Simulation summary

crystal & symmetry & functional & remark & magnetic moment [μB per atom] \\
\hline
Nb6Si2O11 & R-3m & DFT-r2SCAN & - & 0.0 \\
Sc2WO6 & P42/mnm & DFT-r2SCAN & - & 0.0 \\
VW & Pm$\bar{3}$m & DFT-PBEsol & - & 0.0 \\
Ge$_{2}$Sb$_{4}$Te$_{3}$ & P$\bar{3}$m1 & r2SCAN+D4 & - & 0.0 \\
BaAl2C2 & P-3m1 & r2SCANh & - & 0.0 \\
KBa$_{2}$Si & Cmcm & r2SCAN+rVV10 & the magnetic order is undecided & 0.2 \\
Hf$_{3}$Ta$_{2}$C$_{5}$ & R$\bar{3}$m & DFT-r2SCAN & - & 0.0 \\
Th6N5F & C2/m & DFT-PBEsol & - & 0.0 \\